formula	symmetry	system	theory	remark	calculated band gap [eV]
CBr3F	Pnma	-	r2SCAN+D3(BJ)+SOC	-	3.58
Sn3SbO4F3	No. 146	-	LAK	-	2.92
AgHgInTe3	No. 8	-	HSE	-	0.40
Co2NiO3	P-3m1	-	GGA-PBEsol	not the ground state	0.00
Cs2NaMnH6	No. 164	-	B1WC	doubtful	2.32
TiAg3	Fm-3m	-	v2-sregTM	-	0.00
LiAlSiGeO6	P2	-0.5% biaxial strain in the (010) plane	PBE0	-	7.05
Cs2GaH4F	No. 123	-	HSE	-	1.90
Mg2Y3	P4/mmm	at 4.5 GPa	GGA-PBEsol	-	0.00
MnNb2O6	P42/mnm	on the lattice of CuNb2O6	GW (G0W0@r2SCAN)	-	1.81
ScCr2AlO6	No. 146	ε_[0001] = +0.8%, uniaxial	LDA+U	-	2.44
Pb4H6Cl10Si4	P-1	-1.2% uniaxial strain along [100]	GLLB-SC	-	3.38
MgAl2SnO6	P-3m1	-	HSE	-	1.50
Ta2TiSi2C5	No. 156	5 GPa	r2SCAN+rVV10	-	0.00
TiIrCuAl5	No. 156	biaxially strained by +3% in the (0001) plane, cell otherwise fixed	MVS	-	0.00
V6NiP	P3	-	HISS	-	0.00
W3Mo4	No. 139	-	HSEsol	-	0.00
Co5Cu3	No. 166	-	LDA	-	0.00
InCuS	No. 62	-	GGA-PBEsol	doubtful: the gap is so narrow that the bands may be crossed or inverted	0.06
Zr2VSb	No. 123	-	PBEsol+DMFT	-	0.00
Pb2BiTaO6	P4/mmm	at 2 GPa	MS2	-	0.00
MgZnV2O6	No. 38	ferromagnetic alignment	PBEsol+U	-	2.13
MnGeSe4	C2/m	spins alternating (001) planes	HSE	-	0.00
Ni2CuSn	Fm-3m	-2% biaxial strain in the (111) plane	HSEsol	-	0.00